DFT results

bare Pt(111) substrate, ordered monolayer of the phosphonic acid C18H39O3P (R-PO(OH)2 → RPO3* + H2, R = octadecyl), grafting density 3.75 molecules/nm², 1 per simulation cell by BEEF-vdW on rev-vdW-DF2 geometries (remark: not checked against measurements) → reaction energy per molecule (from the uncoated surface and the gas, negative if favourable) -0.58 eV, work function of the uncoated surface 5.93 eV
clean monoclinic ZrO2(001), ordered monolayer of the phosphonic acid C6H7O3P (R-PO(OH)2 → RPO3H* + H*, R = phenyl, H* on a surface anion), grafting density 2.48 molecules/nm², 2 per simulation cell by optB88-vdW on rev-vdW-DF2 geometries (remark: not checked against measurements; the surface may rebuild to a lower form; protons moved, so the layer isn't quite the equation's product; includes a rearrangement of the surface) → reaction energy per molecule (from the uncoated surface and the gas, negative if favourable) -4.03 eV
hydroxyl-covered m-HfO2(001) bearing 7.6 bridging OH/nm², ordered monolayer of the aminosilane C14H16F17NSi (O-H* + R-SiMe2(NMe2) → O-SiMe2R* + HNMe2, R = 1H,1H,2H,2H-perfluorodecyl), grafting density 2.53 molecules/nm², 2 per simulation cell by optB88-vdW on rev-vdW-DF2 geometries (remark: not checked against measurements) → reaction energy per molecule (from the uncoated surface and the gas, negative if favourable) -1.86 eV
uncovered (110) surface of SnO2 with the rutile structure, ordered monolayer of the amine C10H6F17N (R-NH2 → RNH2*, R = 1H,1H,2H,2H-perfluorodecyl), grafting density 3.11 molecules/nm², 2 per simulation cell by BEEF-vdW on rev-vdW-DF2 geometries (remark: not checked against measurements; sensitive to the slab's thickness) → reaction energy per molecule (from the uncoated surface and the gas, negative if favourable) -2.18 eV
pristine GaN(10-10), ordered monolayer of the sulfonic acid C12H26O3S (R-SO3H → RSO3* + H*, R = dodecyl, H* on a surface anion), grafting density 3.04 molecules/nm², 1 per simulation cell by rev-vdW-DF2 (remark: not checked against measurements) → reaction energy per molecule (from the uncoated surface and the gas, negative if favourable) -4.70 eV, reaction energy per area (from the uncoated surface and the gas, negative if favourable) -14.3 eV/nm²
bare tetragonal SrTiO3(001), SrO-ended, ordered monolayer of the sulfonic acid C8H18O3S (R-SO3H → RSO3* + H*, R = octyl, H* on a surface anion), grafting density 4.95 molecules/nm², 3 per simulation cell by optB88-vdW on rev-vdW-DF2 geometries (remark: not checked against measurements) → reaction energy per molecule (from the uncoated surface and the gas, negative if favourable) -3.51 eV
bare Ru(10-10) substrate, ordered monolayer of the thiol C12H26S (R-SH → RS* + ½ H2, R = dodecyl), grafting density 3.49 molecules/nm², 2 per simulation cell by rev-vdW-DF2 (remark: not checked against measurements) → reaction energy per molecule (from the uncoated surface and the gas, negative if favourable) -3.30 eV, reaction energy per area (from the uncoated surface and the gas, negative if favourable) -11.5 eV/nm², work function of the uncoated surface 5.03 eV
bare hexagonal La2O3(0001), ordered monolayer of the sulfonic acid C8H18O3S (R-SO3H → RSO3* + H*, R = octyl, H* on a surface anion), 4.99 molecules per nm², 2 per cell by BEEF-vdW on rev-vdW-DF2 geometries (remark: not checked against measurements; includes a rearrangement of the surface) → reaction energy per molecule (from the uncoated surface and the gas, negative if favourable) -1.67 eV
bare Ta(110) substrate, ordered monolayer of the carboxylic acid C13H23F3O2 (R-COOH → RCOO* + ½ H2, R = 12,12,12-trifluorododecyl), grafting density 3.26 molecules/nm², 1 per simulation cell by r2SCAN+rVV10 on rev-vdW-DF2 geometries (remark: not checked against measurements; a carboxylate has bent over, and binds through its carbon too) → reaction energy per molecule (from the uncoated surface and the gas, negative if favourable) -5.13 eV
pristine MgO(100), ordered monolayer of the phosphonic acid C4H11O3P (R-PO(OH)2 → RPO3H* + H*, R = butyl, H* on a surface anion), grafting density 3.25 molecules/nm², 2 per simulation cell by optB88-vdW on rev-vdW-DF2 geometries (remark: not checked against measurements) → reaction energy per molecule (from the uncoated surface and the gas, negative if favourable) -2.83 eV
bare Au(111) substrate, ordered monolayer of the carboxylic acid C7HF5O2 (R-COOH → RCOO* + ½ H2, R = pentafluorophenyl), grafting density 3.92 molecules/nm², 2 per simulation cell by r2SCAN+rVV10 on rev-vdW-DF2 geometries (remark: not checked against measurements; without the herringbone reconstruction) → reaction energy per molecule (from the uncoated surface and the gas, negative if favourable) -0.40 eV, work function of the uncoated surface 5.30 eV
bare Rh(111) substrate, ordered monolayer of the phosphonic acid C11H25O4P (R-PO(OH)2 → RPO3H* + ½ H2, R = 11-hydroxyundecyl), grafting density 3.22 molecules/nm², 1 per simulation cell by rev-vdW-DF2 (remark: not checked against measurements) → reaction energy per molecule (from the uncoated surface and the gas, negative if favourable) -2.39 eV, reaction energy per area (from the uncoated surface and the gas, negative if favourable) -7.7 eV/nm², work function of the uncoated surface 5.46 eV
uncovered (110) surface of TiO2 with the rutile structure, ordered monolayer of the phosphonic acid C12H24F3O3P (R-PO(OH)2 → RPO3H* + H*, R = 12,12,12-trifluorododecyl, H* on a surface anion), grafting density 2.61 molecules/nm², 1 per simulation cell by optB88-vdW on rev-vdW-DF2 geometries (remark: not checked against measurements; sensitive to the slab's thickness) → reaction energy per molecule (from the uncoated surface and the gas, negative if favourable) -4.13 eV
bare Ni(111) substrate, ordered monolayer of the sulfonic acid C12H26O3S (R-SO3H → RSO3* + ½ H2, R = dodecyl), grafting density 3.85 molecules/nm², 1 per simulation cell by BEEF-vdW on rev-vdW-DF2 geometries (remark: not checked against measurements) → reaction energy per molecule (from the uncoated surface and the gas, negative if favourable) -1.22 eV, work function of the uncoated surface 5.28 eV
clean wurtzite ZnO(10-10) slab, ordered monolayer of the alcohol C18H38O (R-OH → RO* + H*, R = octadecyl, H* on a surface anion), grafting density 4.47 molecules/nm², 3 per simulation cell by optB88-vdW on rev-vdW-DF2 geometries (remark: not checked against measurements; protons moved, so the layer isn't quite the equation's product) → reaction energy per molecule (from the uncoated surface and the gas, negative if favourable) -3.54 eV
bare Co(0001) substrate, ordered monolayer of the alkyne C20H38 (R-C≡CH → RCC* + ½ H2, R = octadecyl), grafting density 3.81 molecules/nm², 1 per simulation cell by rev-vdW-DF2 (remark: not checked against measurements) → reaction energy per molecule (from the uncoated surface and the gas, negative if favourable) -3.50 eV, reaction energy per area (from the uncoated surface and the gas, negative if favourable) -13.3 eV/nm², work function of the uncoated surface 5.22 eV
bare Re(0001) substrate, ordered monolayer of the phosphonic acid C12H27O3P (R-PO(OH)2 → RPO3H* + ½ H2, R = dodecyl), grafting density 3.81 molecules/nm², 1 per simulation cell by BEEF-vdW on rev-vdW-DF2 geometries (remark: not checked against measurements) → reaction energy per molecule (from the uncoated surface and the gas, negative if favourable) -2.43 eV, work function of the uncoated surface 5.24 eV
bare β-Ga2O3(010), ordered monolayer of the amine C18H39N (R-NH2 → RNH2*, R = octadecyl), 4.37 molecules per nm², 3 per cell by rev-vdW-DF2 (remark: not checked against measurements; the uncoated surface has a lower, rebuilt form; includes a rearrangement of the surface) → reaction energy per molecule (from the uncoated surface and the gas, negative if favourable) -3.00 eV, reaction energy per area (from the uncoated surface and the gas, negative if favourable) -13.1 eV/nm²
4H-SiC(0001), with one OH on each top Si atom, ordered monolayer of the aminosilane C8H21NSi (O-H* + R-SiMe2(NMe2) → O-SiMe2R* + HNMe2, R = butyl), 3.05 molecules per nm², 1 per cell by r2SCAN+rVV10 on rev-vdW-DF2 geometries (remark: not checked against measurements; on the hexagonally stacked one of this polytype's two terraces; the reference surface relaxed to a lower form) → reaction energy per molecule (from the uncoated surface and the gas, negative if favourable) -0.46 eV
pristine NiAl(110), ordered monolayer of the alkyne C20H38 (R-C≡CH → RCC* + ½ H2, R = octadecyl), grafting density 3.46 molecules/nm², 2 per simulation cell by r2SCAN+rVV10 on rev-vdW-DF2 geometries (remark: not checked against measurements) → reaction energy per molecule (from the uncoated surface and the gas, negative if favourable) -2.80 eV, work function of the uncoated surface 4.88 eV
Si(110), with one H on each top Si atom, ordered monolayer of the alkene C10H20 (Si-H* + R-CH=CH2 → Si-CH2CH2R*, R = octyl), 3.19 molecules per nm², 2 per cell by rev-vdW-DF2 (remark: not checked against measurements) → reaction energy per molecule (from the uncoated surface and the gas, negative if favourable) -1.93 eV, reaction energy per area (from the uncoated surface and the gas, negative if favourable) -6.2 eV/nm²
hydroxylated α-Al2O3(1-102) surface, 4.1 terminal OH groups and 4.1 bridging OH groups per nm², ordered monolayer of the silanetriol C4H12O3Si (O-H* + R-Si(OH)3 → O-Si(OH)2R* + H2O, R = butyl), grafting density 4.11 molecules/nm², 1 per simulation cell by rev-vdW-DF2 (remark: not checked against measurements; the silanes aren't cross-linked) → reaction energy per molecule (from the uncoated surface and the gas, negative if favourable) -2.08 eV, reaction energy per area (from the uncoated surface and the gas, negative if favourable) -8.5 eV/nm²
pristine ZrN(100), ordered monolayer of the carboxylic acid C13H26O2 (R-COOH → RCOO* + ½ H2, R = dodecyl), grafting density 4.77 molecules/nm², 1 per simulation cell by BEEF-vdW on rev-vdW-DF2 geometries (remark: not checked against measurements) → reaction energy per molecule (from the uncoated surface and the gas, negative if favourable) -3.54 eV, work function of the uncoated surface 2.72 eV
bare Cu(100) substrate, ordered monolayer of the alcohol C8H18O (R-OH → RO* + ½ H2, R = octyl), grafting density 4.51 molecules/nm², 2 per simulation cell by r2SCAN+rVV10 on rev-vdW-DF2 geometries (remark: not checked against measurements) → reaction energy per molecule (from the uncoated surface and the gas, negative if favourable) -1.23 eV, work function of the uncoated surface 4.65 eV
bare W(110), ordered monolayer of the thiol C18H38S (R-SH → RS* + ½ H2, R = octadecyl), 3.54 molecules per nm², 1 per cell by r2SCAN+rVV10 on rev-vdW-DF2 geometries (remark: not checked against measurements) → reaction energy per molecule (from the uncoated surface and the gas, negative if favourable) -4.07 eV, work function of the uncoated surface 5.02 eV
bare Ag(111) substrate, ordered monolayer of the sulfonic acid C12H26O3S (R-SO3H → RSO3* + ½ H2, R = dodecyl), grafting density 4.63 molecules/nm², 1 per simulation cell by r2SCAN+rVV10 on rev-vdW-DF2 geometries (remark: not checked against measurements) → reaction energy per molecule (from the uncoated surface and the gas, negative if favourable) -2.08 eV, work function of the uncoated surface 4.53 eV
bare Ir(111) substrate, ordered monolayer of the phosphonic acid C2H7O3P (R-PO(OH)2 → RPO3H* + ½ H2, R = ethyl), grafting density 4.49 molecules/nm², 2 per simulation cell by rev-vdW-DF2 (remark: not checked against measurements; a thicker slab probably binds a little more strongly) → reaction energy per molecule (from the uncoated surface and the gas, negative if favourable) -1.37 eV, reaction energy per area (from the uncoated surface and the gas, negative if favourable) -6.2 eV/nm²
pristine AlN(10-10), ordered monolayer of the phosphonic acid C10H6F17O3P (R-PO(OH)2 → RPO3H* + H*, R = 1H,1H,2H,2H-perfluorodecyl, H* on a surface anion), grafting density 2.16 molecules/nm², 1 per simulation cell by optB88-vdW on rev-vdW-DF2 geometries (remark: not checked against measurements; protons moved, so the layer isn't quite the equation's product) → reaction energy per molecule (from the uncoated surface and the gas, negative if favourable) -7.80 eV
pristine RuO2(110), ordered monolayer of the carboxylic acid C7H6O2 (R-COOH → RCOO* + H*, R = phenyl, H* on a surface anion), grafting density 3.4 molecules/nm², 2 per simulation cell by BEEF-vdW on rev-vdW-DF2 geometries (remark: not checked against measurements; r2SCAN+rVV10's magnetism here may be an artefact; without spin, though the layer may be magnetic) → reaction energy per molecule (from the uncoated surface and the gas, negative if favourable) -2.12 eV